Simulation summary

Compound & Space group & Case & Method & Remark & Result \\
\hline
Pb2HfZrO6 & Imm2 & - & HSE06 & - & calculated band gap Eg 2.83 eV \\
CsKScBiTe4 & P2/m & - & PBEsol & - & hole effective mass mh* harmonically averaged over directions 0.545 m₀; arithmetic mean of the Voigt and Reuss shear moduli 16.75 GPa; Hill Young's modulus EH 42.37 GPa; maximum phonon frequency at Γ (simulation cell) 203.3 1/cm; E_mix (ref. K2ScBiTe4 and Cs2ScBiTe4, both P2/m) 1.159 meV/atom; Poisson's ratio (Voigt–Reuss–Hill average) 0.265 \\
tetragonal V3Te2 & No. 139 & - & HSE06 & doubtful: it includes the strain energy of another functional's geometry & heat of formation -0.28 eV per atom \\
cubic ScMoV4 & No. 216 & - & r2SCAN & - & mass density 6.317 g/cm^3; mean distance to the closest neighbouring atom 2.660 Å; a-axis length 7.130 Å; mean bond length between the V site and its 6 nearest neighbours 2.521 Å \\
YW2Si2C & P4/mmm & - & SevenNet-l3i5 (machine-learned potential) & - & average volume per atom 15.7 Å3/atom \\
monoclinic Rb2GaScO4 & No. 10 & same cell size and shape as K2GaScO4 & r2SCAN & - & calculated band gap Eg 3.96 eV \\
rhombohedral ordered Mg0.5Zn0.5O & No. 160 & (0001) biaxial strain, ε = -0.5% & PBEsol & - & out-of-plane strain ε⊥ for the (0001) orientation 0.374 % \\
tetragonal ordered Cs0.5Rb1.5S & No. 115 & - & vdW-DF & - & calculated band gap Eg 1.71 eV \\